Relaxed structures from a DFT study of Mg on Si's site at the Si core of the 30° Shockley partial in SiC (F-43m)

They can include metastable forms and reference structures, such as a clean host or a free molecule. Learned potentials proposed many of the starting structures, and made any amorphous part.

The defect in the dipole's cell (C288MgSi287, charge -2), relaxed in r2SCAN:
576
Lattice="16.4965 -15.1155 0.7512 15.6266 15.1155 -0.6638 0 0 12.3218" pbc="T T T"
C 9.608 7.231 -0.28
Si 20.341 5.344 -0.165
C 20.321 7.224 -0.17
Si 11.409 7.853 -0.187
Si 22.09 7.858 -0.225
C 11.435 9.724 -0.161
C 16.852 2.195 -0.056
Si 13.272 2.824 -0.093
Si 18.618 2.827 -0.08
C 13.224 4.706 -0.144
C 18.572 4.712 -0.123
Si 15.003 5.337 -0.123
C 14.988 7.22 -0.132
Si 16.766 7.85 -0.127
C 16.774 9.735 -0.101
Si 13.22 10.374 -0.102
Si 18.547 10.361 -0.12
C 18.573 12.246 -0.068
Si 11.666 0.301 0.04
C 13.309 12.263 -0.013
Si 15.078 12.894 -0.003
C 9.973 -0.362 0.115
Si 9.986 -2.252 0.23
Si 20.619 -2.191 0.174
C 24.328 -2.755 0.305
Si 8.25 -4.816 0.368
Si 24.323 -4.666 0.364
C 8.272 -2.994 0.362
C 6.462 -5.392 0.456
Si 4.706 -2.234 0.55
Si 26.194 -2.182 0.645
C 4.737 -0.337 0.661
Si 3.048 0.318 0.748
C 31.695 -0.321 0.856
Si 29.933 0.314 0.906
C 3.238 2.211 0.916
C 26.319 -0.277 0.978
Si 5.057 2.823 0.975
Si 26.528 2.903 1.15
C 5.098 4.715 1.057
C 26.541 4.777 1.181
Si 6.904 5.326 1.186
Si 8.712 7.883 1.232
C 7.369 -0.502 1.261
C 8.784 2.145 1.317
C 24.753 2.353 1.262
C 10.525 4.7 1.325
Si 22.993 5.388 1.292
C 22.98 7.258 1.3
Si 10.564 2.812 1.382
Si 21.273 2.842 1.402
C 15.903 4.707 1.426
C 21.233 4.728 1.368
Si 12.316 5.331 1.381
Si 17.677 5.337 1.417
C 12.31 7.213 1.366
C 17.659 7.221 1.408
Si 14.093 7.85 1.406
Si 19.432 7.848 1.381
C 14.114 9.736 1.437
C 19.432 9.729 1.401
C 23.09 -0.307 1.489
Si 19.6 0.318 1.548
C 14.179 2.191 1.47
C 19.513 2.204 1.466
Si 15.951 2.823 1.472
Si 15.894 10.368 1.452
C 15.952 12.257 1.521
Si 17.726 12.892 1.504
C 12.522 -0.326 1.618
C 17.84 -0.318 1.581
Si 8.999 0.271 1.571
Si 14.278 0.308 1.58
Si 24.738 0.525 1.594
C 14.409 -12.899 1.704
Si 16.185 -12.274 1.678
C 16.232 -10.38 1.735
Si 18.016 -9.754 1.744
Si 16.215 -4.72 1.737
C 16.163 -2.834 1.687
Si 12.605 -2.21 1.706
Si 17.935 -2.204 1.681
Si 12.688 -9.736 1.785
C 12.687 -7.853 1.801
C 18.03 -7.863 1.764
Si 14.461 -7.232 1.767
Si 19.819 -7.236 1.797
C 14.44 -5.347 1.753
C 19.807 -5.345 1.776
Si 10.883 -4.735 1.818
Si 21.6 -4.708 1.818
C 10.851 -2.852 1.781
C 21.554 -2.82 1.753
Si 7.358 -2.303 1.842
Si 23.345 -2.16 1.76
C 23.415 -7.883 1.913
Si 9.132 -7.248 1.901
C 9.121 -5.378 1.912
C 25.222 -5.326 1.953
Si 5.575 -4.764 2.011
C 5.592 -2.892 2.039
Si 27.035 -4.72 2.105
Si 5.797 0.275 2.117
C 27.071 -2.83 2.214
Si 28.89 -2.221 2.271
C 2.195 -0.326 2.284
Si 0.444 0.313 2.335
C 29.037 -0.32 2.43
Si 27.298 0.32 2.518
C 5.989 2.154 2.505
C 27.38 2.23 2.659
Si 25.657 5.387 2.739
Si 7.815 2.748 2.779
Si 23.892 2.943 2.829
C 7.812 4.665 2.764
C 23.873 4.801 2.821
Si 9.607 5.325 2.837
C 9.609 7.227 2.802
C 22.162 2.224 2.943
C 13.222 4.697 2.937
Si 20.342 5.347 2.915
C 14.991 7.217 2.949
C 20.322 7.229 2.911
Si 11.408 7.854 2.888
Si 22.092 7.867 2.856
C 11.426 9.744 2.909
Si 22.228 0.327 3.04
C 11.481 2.182 2.965
C 16.853 2.196 3.023
Si 13.266 2.816 2.989
Si 18.619 2.829 3
C 18.572 4.714 2.957
Si 15.003 5.333 2.959
Si 16.769 7.849 2.954
C 16.783 9.736 2.98
Si 13.219 10.37 2.977
Si 18.56 10.365 2.96
C 18.611 12.257 3.012
C 15.187 -0.322 3.126
C 20.483 -0.31 3.115
Si 11.582 0.302 3.133
Si 16.942 0.31 3.107
C 13.27 12.26 3.055
Si 15.062 12.893 3.072
C 17.063 -12.904 3.208
Si 18.855 -12.275 3.216
C 13.504 -2.841 3.244
C 18.848 -2.832 3.242
Si 15.264 -2.207 3.214
C 9.789 -0.343 3.216
Si 13.529 -12.269 3.261
C 13.566 -10.374 3.31
C 18.905 -10.383 3.285
Si 15.344 -9.751 3.284
Si 20.701 -9.76 3.338
C 15.351 -7.861 3.303
Si 17.133 -7.235 3.301
C 11.781 -5.357 3.343
C 17.115 -5.347 3.285
Si 13.547 -4.724 3.294
Si 18.9 -4.719 3.299
Si 9.941 -2.219 3.315
Si 20.631 -2.196 3.255
C 10.027 -7.862 3.416
C 20.719 -7.864 3.352
Si 11.798 -7.236 3.353
Si 22.518 -7.233 3.425
C 22.519 -5.328 3.389
C 24.327 -2.748 3.396
C 6.454 -5.373 3.537
Si 8.215 -4.735 3.456
Si 24.323 -4.672 3.455
C 8.178 -2.817 3.454
Si 4.771 -2.243 3.627
Si 26.186 -2.189 3.733
C 4.951 -0.35 3.718
Si 3.147 0.303 3.812
C 31.659 -0.324 3.939
Si 29.904 0.311 4.001
Si 24.774 0.523 3.963
C 3.263 2.198 3.991
Si 5.072 2.811 4.049
C 26.419 -0.315 4.062
C 5.103 4.708 4.13
Si 26.538 2.896 4.232
C 24.779 2.342 4.349
C 26.547 4.771 4.258
Si 6.905 5.322 4.263
Si 8.71 7.878 4.315
C 8.749 2.126 4.416
C 10.517 4.689 4.408
C 21.231 4.728 4.448
Si 22.991 5.387 4.378
C 12.308 7.206 4.437
C 22.979 7.257 4.379
C 14.181 2.191 4.55
C 19.509 2.204 4.545
Si 10.551 2.797 4.47
Si 21.269 2.842 4.486
C 15.904 4.707 4.507
Si 12.313 5.324 4.458
Si 17.677 5.337 4.498
C 17.658 7.22 4.49
Si 14.092 7.847 4.484
Si 19.43 7.847 4.463
C 14.114 9.733 4.51
C 19.429 9.727 4.487
Si 15.894 10.367 4.528
C 23.191 -0.275 4.595
Si 14.281 0.307 4.643
Si 19.588 0.317 4.637
Si 15.952 2.823 4.552
C 15.951 12.256 4.585
Si 17.727 12.893 4.571
C 12.529 -0.329 4.666
C 17.831 -0.319 4.663
C 14.396 -12.903 4.783
Si 16.178 -12.274 4.759
C 16.227 -10.381 4.816
Si 18.013 -9.753 4.825
C 18.028 -7.862 4.845
Si 14.461 -7.233 4.849
C 14.439 -5.348 4.835
Si 16.213 -4.721 4.818
C 10.851 -2.858 4.837
C 16.16 -2.836 4.766
C 21.564 -2.809 4.831
Si 12.605 -2.213 4.773
Si 17.93 -2.205 4.758
Si 8.926 0.263 4.824
Si 12.69 -9.738 4.867
C 12.687 -7.854 4.883
Si 19.819 -7.234 4.879
C 19.808 -5.343 4.856
Si 10.884 -4.738 4.885
Si 21.603 -4.703 4.903
Si 23.368 -2.147 4.869
C 23.414 -7.887 4.992
Si 9.131 -7.249 4.962
C 9.121 -5.381 4.958
C 25.218 -5.333 5.034
Si 5.571 -4.769 5.104
Si 7.335 -2.296 5.106
Si 27.03 -4.728 5.194
C 5.579 -2.901 5.154
C 27.058 -2.837 5.263
C 2.205 -0.325 5.326
Si 28.876 -2.22 5.362
Si 0.448 0.311 5.391
Si 5.72 0.291 5.37
C 29.005 -0.319 5.531
Si 27.241 0.325 5.631
C 5.955 2.177 5.604
C 7.34 -0.489 5.684
C 27.377 2.228 5.741
C 7.806 4.67 5.845
Si 25.652 5.386 5.818
Si 7.795 2.762 5.87
Si 23.898 2.898 5.904
C 23.877 4.777 5.895
Si 9.604 5.325 5.919
C 9.607 7.223 5.882
Si 22.089 7.859 5.936
C 11.498 2.184 6.044
C 22.157 2.223 6.018
C 13.223 4.706 6.018
C 18.571 4.712 6.038
Si 15.003 5.336 6.039
Si 20.34 5.343 5.997
C 14.988 7.22 6.03
C 20.32 7.224 5.991
Si 11.409 7.845 5.961
Si 16.765 7.849 6.035
C 11.434 9.712 5.973
Si 18.547 10.361 6.042
Si 22.259 0.334 6.109
C 16.851 2.194 6.105
Si 13.272 2.824 6.069
Si 18.617 2.827 6.081
C 16.774 9.734 6.061
Si 13.217 10.37 6.052
C 18.573 12.246 6.094
C 13.297 12.259 6.12
Si 15.071 12.892 6.144
C 15.171 -0.322 6.209
C 20.493 -0.307 6.176
Si 11.665 0.301 6.201
Si 16.934 0.308 6.189
C 17.065 -12.906 6.28
Si 13.524 -12.274 6.346
Si 18.858 -12.278 6.29
C 13.494 -2.837 6.326
C 18.834 -2.833 6.313
Si 15.26 -2.207 6.294
Si 20.612 -2.195 6.325
C 9.973 -0.363 6.277
C 13.564 -10.378 6.391
C 18.905 -10.386 6.359
Si 15.341 -9.754 6.367
Si 20.701 -9.767 6.414
C 15.35 -7.863 6.384
C 20.717 -7.871 6.431
Si 11.793 -7.233 6.434
Si 17.13 -7.237 6.382
C 11.771 -5.351 6.424
C 17.112 -5.35 6.365
Si 13.542 -4.722 6.375
Si 18.894 -4.72 6.378
Si 9.986 -2.252 6.391
C 10.018 -7.851 6.494
Si 22.514 -7.239 6.507
C 22.512 -5.336 6.47
Si 8.25 -4.815 6.53
Si 24.316 -4.676 6.541
C 8.272 -2.994 6.524
C 24.308 -2.764 6.477
C 6.461 -5.391 6.617
Si 4.706 -2.235 6.713
Si 26.172 -2.2 6.83
C 4.736 -0.338 6.822
Si 3.047 0.316 6.91
C 31.686 -0.324 7.011
C 26.305 -0.293 7.142
Si 29.92 0.306 7.076
C 3.237 2.208 7.078
Si 5.056 2.821 7.136
C 5.096 4.711 7.218
Si 26.524 2.891 7.307
C 26.539 4.77 7.333
Si 6.902 5.323 7.347
C 7.368 -0.502 7.423
C 24.751 2.34 7.427
Si 8.708 7.884 7.394
C 8.784 2.145 7.478
Si 10.564 2.813 7.544
C 10.524 4.701 7.487
C 21.233 4.727 7.527
Si 12.313 5.337 7.541
Si 22.993 5.386 7.451
C 12.305 7.22 7.524
C 22.98 7.257 7.458
Si 19.431 7.848 7.543
C 23.077 -0.321 7.649
C 14.179 2.192 7.633
C 19.512 2.203 7.625
Si 15.951 2.824 7.634
Si 21.272 2.84 7.564
C 15.903 4.708 7.588
Si 17.677 5.337 7.578
C 17.658 7.221 7.57
Si 14.089 7.854 7.567
C 14.108 9.739 7.595
C 19.431 9.729 7.563
Si 15.888 10.37 7.611
C 17.839 -0.32 7.741
Si 8.999 0.271 7.732
Si 14.278 0.308 7.742
Si 19.601 0.315 7.71
C 15.94 12.258 7.675
Si 17.718 12.892 7.663
Si 16.181 -12.278 7.838
C 16.163 -2.836 7.845
Si 17.934 -2.207 7.838
C 12.522 -0.326 7.779
Si 24.727 0.507 7.776
C 14.405 -12.905 7.86
C 16.228 -10.384 7.895
Si 18.012 -9.759 7.905
Si 12.685 -9.74 7.947
C 18.024 -7.869 7.925
Si 14.46 -7.234 7.928
C 19.793 -5.355 7.934
C 14.439 -5.348 7.913
Si 16.213 -4.722 7.897
C 10.852 -2.852 7.943
C 21.501 -2.83 7.886
Si 12.606 -2.21 7.867
Si 23.291 -2.195 7.936
C 12.686 -7.856 7.961
Si 19.812 -7.243 7.959
Si 10.884 -4.735 7.979
Si 21.582 -4.715 7.981
Si 7.357 -2.303 8.004
C 23.411 -7.89 8.074
Si 9.132 -7.249 8.061
C 9.121 -5.379 8.073
C 25.216 -5.337 8.109
Si 5.574 -4.764 8.172
Si 27.04 -4.715 8.249
C 5.591 -2.893 8.201
C 27.145 -2.906 8.211
Si 5.796 0.275 8.278
Si 28.852 -2.24 8.419
C 2.191 -0.327 8.443
Si 0.438 0.31 8.495
C 29.029 -0.327 8.59
Si 27.291 0.328 8.717
C 5.988 2.154 8.667
C 27.392 2.251 8.802
Si 7.815 2.749 8.94
C 7.812 4.665 8.925
Si 25.659 5.381 8.899
Si 23.888 2.944 8.992
C 23.872 4.804 8.977
Si 9.606 5.33 8.999
C 9.608 7.23 8.963
Si 22.093 7.866 9.016
C 11.481 2.183 9.127
C 22.158 2.223 9.102
C 13.22 4.703 9.098
C 18.573 4.713 9.117
Si 15.001 5.336 9.12
Si 20.343 5.346 9.076
C 14.988 7.221 9.11
C 20.323 7.229 9.071
Si 11.403 7.869 9.051
Si 16.767 7.852 9.115
C 16.779 9.739 9.14
C 11.424 9.751 9.072
Si 13.208 10.38 9.138
Si 18.556 10.366 9.121
Si 22.233 0.324 9.203
C 16.854 2.195 9.184
Si 13.265 2.819 9.151
Si 18.62 2.828 9.16
C 13.263 12.264 9.214
C 18.604 12.258 9.172
Si 15.046 12.894 9.23
C 15.188 -0.322 9.287
C 20.481 -0.312 9.276
Si 11.583 0.303 9.294
Si 16.944 0.309 9.268
C 17.059 -12.907 9.367
Si 13.528 -12.263 9.418
Si 18.851 -12.279 9.377
C 18.9 -10.389 9.445
Si 15.343 -9.75 9.446
C 17.111 -5.349 9.446
C 13.505 -2.841 9.406
C 18.836 -2.835 9.403
Si 15.267 -2.208 9.375
Si 20.616 -2.202 9.412
C 9.789 -0.343 9.378
C 13.569 -10.369 9.47
Si 20.695 -9.767 9.498
C 15.35 -7.86 9.464
C 20.708 -7.878 9.512
Si 11.798 -7.237 9.514
Si 17.13 -7.236 9.462
C 11.781 -5.357 9.504
C 22.491 -5.362 9.547
Si 13.548 -4.724 9.455
Si 18.893 -4.722 9.46
C 24.111 -2.818 9.486
Si 9.941 -2.219 9.476
C 10.028 -7.865 9.575
Si 22.504 -7.244 9.585
Si 8.215 -4.736 9.616
Si 24.282 -4.656 9.593
C 8.178 -2.817 9.615
C 6.454 -5.374 9.698
Si 4.766 -2.243 9.788
Mg 26.119 -2.186 9.896
C 4.949 -0.35 9.878
Si 3.144 0.302 9.972
C 31.658 -0.323 10.099
Si 24.793 0.537 10.143
Si 29.898 0.307 10.162
C 3.261 2.197 10.151
Si 5.071 2.811 10.209
C 26.451 -0.133 10.271
C 5.103 4.708 10.291
Si 26.538 2.887 10.393
C 26.548 4.772 10.419
Si 6.906 5.326 10.424
C 24.762 2.368 10.51
Si 22.993 5.388 10.538
C 22.98 7.258 10.539
Si 8.71 7.898 10.47
C 8.75 2.127 10.577
Si 10.551 2.8 10.631
Si 21.27 2.841 10.646
C 10.517 4.693 10.569
C 21.232 4.728 10.609
Si 12.31 5.332 10.621
C 12.304 7.217 10.604
Si 19.43 7.847 10.623
Si 14.089 7.853 10.646
C 19.429 9.727 10.647
C 14.182 2.192 10.71
C 19.51 2.203 10.706
Si 15.953 2.823 10.712
C 15.904 4.708 10.667
Si 17.678 5.337 10.658
C 17.657 7.22 10.65
C 14.109 9.739 10.674
Si 15.889 10.37 10.69
C 15.942 12.259 10.749
Si 17.721 12.894 10.733
C 12.53 -0.328 10.827
C 17.833 -0.32 10.826
C 23.189 -0.27 10.757
Si 14.282 0.308 10.804
Si 19.591 0.315 10.798
C 14.393 -12.899 10.943
Si 16.174 -12.274 10.919
C 16.162 -2.835 10.93
Si 12.606 -2.213 10.934
Si 17.933 -2.206 10.924
C 16.227 -10.38 10.976
Si 18.012 -9.754 10.985
Si 12.69 -9.736 11.028
C 12.688 -7.852 11.045
C 18.026 -7.863 11.006
Si 14.461 -7.231 11.01
Si 19.815 -7.236 11.038
C 14.44 -5.346 10.997
C 19.801 -5.346 11.018
Si 10.885 -4.738 11.046
Si 16.214 -4.721 10.98
C 10.852 -2.857 10.998
C 21.531 -2.812 11.005
Si 23.339 -2.157 10.979
Si 8.926 0.264 10.984
Si 9.133 -7.251 11.122
C 9.123 -5.382 11.118
Si 21.596 -4.705 11.056
C 23.415 -7.885 11.152
C 25.218 -5.313 11.185
Si 5.571 -4.769 11.265
C 5.578 -2.901 11.314
Si 7.335 -2.296 11.265
Si 27.04 -4.683 11.363
Si 28.874 -2.222 11.544
C 2.205 -0.324 11.487
Si 5.719 0.292 11.531
C 27.168 -2.871 11.586
Si 0.448 0.312 11.55
C 29.021 -0.309 11.704
C 7.339 -0.489 11.844
Si 27.264 0.372 11.788
C 5.956 2.178 11.765
C 27.391 2.268 11.926
Si 7.796 2.764 12.031
C 7.807 4.673 12.007
Si 25.655 5.387 11.978
Si 23.894 2.911 12.059
C 23.876 4.787 12.061
Si 9.604 5.33 12.078
C 11.498 2.184 12.204
C 22.157 2.226 12.181
C 20.497 -0.304 12.343
Si 22.262 0.336 12.26
C 17.064 -12.904 12.441
C 15.171 -0.321 12.37
Si 16.935 0.309 12.35
Si 13.53 -12.258 12.51
Si 18.857 -12.277 12.451
C 18.906 -10.384 12.52
Si 15.345 -9.747 12.527
C 15.353 -7.858 12.546
Si 17.133 -7.234 12.543
C 17.115 -5.347 12.528
Si 13.543 -4.721 12.536
Si 18.898 -4.718 12.54
C 13.495 -2.836 12.487
C 18.84 -2.831 12.488
Si 15.26 -2.206 12.456
C 13.571 -10.366 12.553
Si 20.703 -9.764 12.574
C 20.72 -7.868 12.591
Si 11.794 -7.232 12.595
C 11.772 -5.349 12.586
C 22.517 -5.33 12.629
C 10.02 -7.85 12.656
Si 22.518 -7.233 12.663
